DFT results

In4AlPAs4 in R3m
functional: AK13
orientationally averaged effective hole mass (harmonic average): 0.203 m₀

AsPO4 in Cmcm
functional: PBEsol+D3
remark: doubtful
orientationally averaged effective hole mass (harmonic average): 0.682 m₀

ordered Sc0.5Al0.5N in R3m, under 16 GPa pressure
functional: GLLB-SC
remark: doubtful
orientationally averaged effective hole mass (harmonic average): 3.078 m₀

KRhO2 in P63/mmc
functional: WC
orientationally averaged effective hole mass (harmonic average): 5.699 m₀

BaSrSi in F-43m
functional: HSE06 hybrid DFT
remark: doubtful
orientationally averaged effective hole mass (harmonic average): 0.615 m₀

NaAlSe2S in Cm
functional: HSE06 hybrid DFT
remark: doubtful
orientationally averaged effective hole mass (harmonic average): 0.218 m₀

MgCd4ZnTe6 in P3m1
functional: TASK
orientationally averaged effective hole mass (harmonic average): 0.372 m₀

Lu4S4TeSe in C2/m
functional: r²SCAN+SOC
remark: doubtful
orientationally averaged effective hole mass (harmonic average): 0.397 m₀

NaLiTe in P4/nmm
functional: DFT-LDA
orientationally averaged effective hole mass (harmonic average): 0.444 m₀
modulus of rigidity (Hill average): 16.21 GPa
VRH Young's modulus: 40.74 GPa
stiffness matrix element C11: 58.12 GPa
stiffness matrix element C12: 8.31 GPa

BeCdGe2As4 in I-42m
functional: HSE06 hybrid DFT
remark: doubtful: the gap is so narrow that the bands may be inverted
orientationally averaged effective hole mass (harmonic average): 0.101 m₀

Sb2Sc2Se3STe2 in Cm
functional: AK13
orientationally averaged effective hole mass (harmonic average): 0.631 m₀

CaPb4Se5 in I4/m
functional: DFT (PBEsol)
orientationally averaged effective hole mass (harmonic average): 0.264 m₀
modulus of rigidity (Hill average): 29.26 GPa
VRH Young's modulus: 74.20 GPa
stiffness matrix element C11: 117.1 GPa
stiffness matrix element C12: 28.31 GPa
stiffness matrix element C13: 13.57 GPa

Ba2IBr3 in P-4m2
functional: r²SCAN+D3(BJ)
remark: doubtful
orientationally averaged effective hole mass (harmonic average): 0.966 m₀

Ti2Sn2O7 in C2/m
functional: AM05
orientationally averaged effective hole mass (harmonic average): 0.300 m₀

Pb6MgSe7 in I4/mmm
functional: DFT (PBEsol)
orientationally averaged effective hole mass (harmonic average): 0.187 m₀

ScY2AlO6 in C2/m
functional: r2SCAN meta-GGA
orientationally averaged effective hole mass (harmonic average): 1.084 m₀

TlInTeS4 in I-4
functional: EV93
remark: doubtful
orientationally averaged effective hole mass (harmonic average): 2.215 m₀

AgLiHgSiTe4 in I-4
functional: mTASK
remark: doubtful
orientationally averaged effective hole mass (harmonic average): 0.392 m₀

BaSrZnTeO6 in Cm
functional: r2SCAN meta-GGA
remark: doubtful: two programs disagree under PBEsol
orientationally averaged effective hole mass (harmonic average): 1.317 m₀

SrGeV2O8 in P-3
functional: r2SCAN meta-GGA
remark: doubtful
orientationally averaged effective hole mass (harmonic average): 2.737 m₀

Au2BrI in P42cm
functional: DFT-LDA
orientationally averaged effective hole mass (harmonic average): 0.546 m₀

CsYIn2I2Br4 in P1
functional: DFT-LDA
orientationally averaged effective hole mass (harmonic average): 0.507 m₀

Zn3SbI3 in Pm
functional: DFT-LDA
orientationally averaged effective hole mass (harmonic average): 0.215 m₀

LiZnSeCl in R3m
functional: TASK
remark: doubtful
orientationally averaged effective hole mass (harmonic average): 0.411 m₀

CaBiS2Cl in C2/m
functional: r²SCAN+D4
orientationally averaged effective hole mass (harmonic average): 1.842 m₀

SbPO5 in P4/nmm
functional: DFT (PBEsol)
remark: doubtful
orientationally averaged effective hole mass (harmonic average): 2.217 m₀

CsKRb2Na4Te4 in I4mm
functional: r²SCAN+D4
remark: doubtful
orientationally averaged effective hole mass (harmonic average): 1.108 m₀

Ga2InAsS3 in Cm
functional: DFT (PBEsol)
remark: doubtful
orientationally averaged effective hole mass (harmonic average): 0.656 m₀

W2SnS3Se3 in Cm
functional: SCAN+rVV10
orientationally averaged effective hole mass (harmonic average): 0.817 m₀

MgZnSn2As4 in I-4
functional: HSE12s+SOC
orientationally averaged effective hole mass (harmonic average): 0.151 m₀

KIrS2 in R3m
functional: DFT (PBEsol)
orientationally averaged effective hole mass (harmonic average): 0.957 m₀
modulus of rigidity (Hill average): 40.04 GPa
VRH Young's modulus: 102.3 GPa
stiffness matrix element C11: 169.3 GPa
stiffness matrix element C12: 60.90 GPa

Li2TlCl3 in Immm
functional: optB86b-vdW
orientationally averaged effective hole mass (harmonic average): 0.837 m₀